Task: estimate the MACE-MPA-0 (machine-learned potential) result for BiInRb<sub>2</sub>I<sub>6</sub> (R3, No. 146).
Answer: bulk modulus 12 GPa